Computed values

tetragonal Al4Ga3InSr2 (P-4m2, #115) by r²SCAN => quadrupole coupling size (In) 208 MHz, highest NQR line (In) 34.6 MHz
monoclinic Zr2LiK3Te6 (C2/m, #12) by r2SCAN+rVV10 => quadrupole coupling size (Zr) 3.23 MHz, highest NQR line (Zr) 0.966 MHz
triclinic CoAs2F12 (P-1, #2) by r2SCAN+U+rVV10 => quadrupole coupling size (As) 25.4 MHz, highest NQR line (As) 12.8 MHz
trigonal Ru2KO6 (P-31m, #162) by r²SCAN => quadrupole coupling size (Ru) 17.5 MHz, highest NQR line (Ru) 5.15 MHz, field gradient Vzz (O) -4.13 ×10²¹ V/m², field gradient's asymmetry (O) 0.42, quadrupole coupling size (O) 2.56 MHz, highest NQR line (O) 0.743 MHz